Computed values

[r²SCAN] AgLi2AsS4 (I-42m), +1.5% biaxial strain in the (100) plane: E_strained − E_unstrained = 1.186 meV/atom, mean in-plane stress (negative in compression) = 0.615 GPa